Computed values

Compound & Space group & Theory & Result \\
\hline
NaRuCl$_6$ & R$\bar{3}$m, No. 166 & r2SCAN+rVV10 & electron density of states mass 4.3 m_e; effective density of conduction states at 300 K 2.2e+20 per cm³; distance to the next conduction band of its spin 0.07 eV; hole mass 3.6 m_e; hole density of states mass 3.0 m_e; effective density of valence states at 300 K 1.3e+20 per cm³ \\
C8H8AgF3N4O3S & P-1 & r2SCAN+rVV10 & electron density of states mass 12 m_e; effective density of conduction states at 300 K 9.8e+20 per cm³; distance to the next conduction band 0.10 eV; hole mass 20 m_e; hole density of states mass 8.9 m_e; effective density of valence states at 300 K 6.6e+20 per cm³ \\
Cs$_2$CdThO$_4$ & P2/m, No. 10 & r2SCAN & electron density of states mass 0.37 m_e; effective density of conduction states at 300 K 5.7e+18 per cm³; distance to the next conduction band 0.18 eV; hole mass 1.9 m_e; hole density of states mass 3.1 m_e; effective density of valence states at 300 K 1.4e+20 per cm³ \\
CsYSnCl$_6$ & P312, No. 149 & r2SCAN+rVV10 & electron density of states mass 3.3 m_e; effective density of conduction states at 300 K 1.5e+20 per cm³; distance to the next conduction band 0.09 eV; hole mass 9.5 m_e; hole density of states mass 10 m_e; effective density of valence states at 300 K 8.2e+20 per cm³ \\
Cs2UO2Br4 & P21/c & r2SCAN+rVV10 & electron density of states mass 36 m_e; effective density of conduction states at 300 K 5.5e+21 per cm³; distance to the next conduction band 0.00 eV; hole mass 7.7 m_e; hole density of states mass 7.1 m_e; effective density of valence states at 300 K 4.8e+20 per cm³ \\
Pd2RuF8 & C2/m & r2SCAN & electron density of states mass 23 m_e; effective density of conduction states at 300 K 2.7e+21 per cm³; distance to the next conduction band of its spin 0.00 eV; hole mass 2.2 m_e; hole density of states mass 10 m_e; effective density of valence states at 300 K 8.3e+20 per cm³ \\
CsRuTeO$_6$ & Imma, No. 74 & r2SCAN & electron density of states mass 2.7 m_e; effective density of conduction states at 300 K 1.1e+20 per cm³; distance to the next conduction band of its spin 0.00 eV; hole mass 4.2 m_e; hole density of states mass 4.8 m_e; effective density of valence states at 300 K 2.6e+20 per cm³ \\
PaWO4 & I-4m2 & r2SCAN+U & electron density of states mass 36 m_e; effective density of conduction states at 300 K 5.3e+21 per cm³; distance to the next conduction band of its spin 0.00 eV; hole mass 3.2 m_e; hole density of states mass 5.4 m_e; effective density of valence states at 300 K 3.1e+20 per cm³ \\
stannite Cu2ZnGeS4 & I-42m & r2SCAN & electron density of states mass 0.19 m_e; effective density of conduction states at 300 K 2e+18 per cm³; distance to the next conduction band 1.29 eV; hole mass 0.78 m_e; hole density of states mass 1.5 m_e; effective density of valence states at 300 K 4.8e+19 per cm³ \\
Fr$_2$AsCl$_5$ & I4mm, No. 107 & r2SCAN+rVV10 & electron density of states mass 1.9 m_e; effective density of conduction states at 300 K 6.5e+19 per cm³; distance to the next conduction band 0.58 eV; hole mass 2.9 m_e; hole density of states mass 6.3 m_e; effective density of valence states at 300 K 3.9e+20 per cm³ \\
Li$_2$VO(P$_2$O$_7$) & P2$_1$/c, No. 14 & r2SCAN+U & electron density of states mass 21 m_e; effective density of conduction states at 300 K 2.4e+21 per cm³; distance to the next conduction band of its spin 0.00 eV; hole mass 19 m_e; hole density of states mass 16 m_e; effective density of valence states at 300 K 1.6e+21 per cm³ \\
C$_6$H$_{10}$N$_2$O$_2$ & P$\bar{1}$, No. 2 & r2SCAN+rVV10 & electron density of states mass 6.7 m_e; effective density of conduction states at 300 K 4.4e+20 per cm³; distance to the next conduction band 0.12 eV; hole mass 3.2 m_e; hole density of states mass 6.2 m_e; effective density of valence states at 300 K 3.9e+20 per cm³ \\